Computed values

Ti8Ni2SrNaN12(71-1) (space group C2/m)
functional: DFT (r2SCAN)
vacuum work function: 3.07 eV

HfZnF6 (space group Pmn2_1), NSP calculation
functional: DFT (r2SCAN)
crystallographic density D_x: 5.99 g/cm3
atomization energy per atom: 5.12 eV atom⁻¹

B3 BeTe
functional: diffusion Monte Carlo on cohesion (with LDA's fixed nodes, against r2SCAN+rVV10)
ΔE_coh (DMC − DFT): -0.23 eV atom⁻¹

MoTa2N (space group P2_1/m)
functional: DFT (r2SCAN)
total magnetic moment per atom: 0.00 μB/atom

Ni3ZnAs2 (space group P6/mmm), (21-32) surface, no spin
functional: DFT (r2SCAN)
vacuum work function: 4.71 eV

MoCrGaTe4 (space group P-1)
functional: r2SCAN+rVV10
total magnetic moment per atom: 0.00 μB/atom

HfAl4GeSb (space group Amm2)
functional: DFT (r2SCAN)
average volume per atom: 20.3 Å3/atom

NaLa2Os3O11 (space group Pn-3)
functional: DFT (r2SCAN)
heat of formation: -1.98 eV atom⁻¹

Ru5B2 (space group P6_3/mmc)
functional: DFT (r2SCAN)
heat of formation: -0.12 eV atom⁻¹

CoMgSb2 (space group R-3m)
functional: r2SCAN+rVV10
crystallographic density D_x: 6.48 g/cm3
ΔE vs. competing phases: 240 meV atom⁻¹
atomization energy per atom: 3.13 eV atom⁻¹
density of states at the Fermi level: 0.43 per eV per atom

Ir2CoS5 (space group P2_1/m)
functional: HSE06+D3
average volume per atom: 17.2 Å3/atom

TaYF8 (space group P422)
functional: r2SCAN+rVV10
calculated minimum vertical gap between the valence and conduction bands: 5.01 eV